Computed values

rock-salt HRb (Fm-3m, #225) by GGA-PBEsol => length of lattice vector a 5.926 angstrom [measured: a = 6.04 Å (NaCl type (B1))]